Simulation summary

| Crystal | Symmetry | System | observed | Functional | Remark | Formation enthalpy [eV per atom] |
|---|---|---|---|---|---|---|
| InNi2SbO6 | R3 | - | - | r²SCAN+U | - | -1.58 |
| RuRhZnSn | F-43m | - | - | r2SCAN | - | -0.33 |
| α-Bi2O5Se | - | - | formation enthalpy -902.5 kJ/mol (298.15 K, determinations scatter widely, none recommended, solution calorimetry) | r²SCAN+rVV10 | - | -1.26 |
| Zr0.5Y0.5B12 | Fm-3m | random-alloy phase | - | r2SCAN | - | -0.25 |
| Sc2Te2.688S0.312 | Fddd | random-alloy phase | - | r²SCAN+rVV10 | - | -1.50 |
| (Cu0.875In0.125)2O | Pn-3m | random-alloy phase | - | r2SCAN | The cell didn't keep the structure that is given, since its atoms lie 0.33 Å (rms) from their sites and it was strained by 4%, so its values are those of a distorted form | -0.48 |
| Ga0.35In0.65TaO4 | P2/c | random-alloy phase | - | r2SCAN | - | -2.64 |
| Co2Mn0.75Zr0.25Sn | Fm-3m | random-alloy phase | - | r2SCAN | - | -0.17 |
| Ti0.625Ir0.375O2 | Pbca | random-alloy phase | - | r2SCAN | - | -2.32 |
| SnHgCu2Se2S2 | C2 | - | - | r2SCAN | - | -0.36 |
| α-GeTe | - | - | formation enthalpy -7.8 kcal/mol (298 K) | r²SCAN+rVV10 | - | -0.04 |
| SnCu3O4 | Cm | - | - | r2SCAN | - | -0.82 |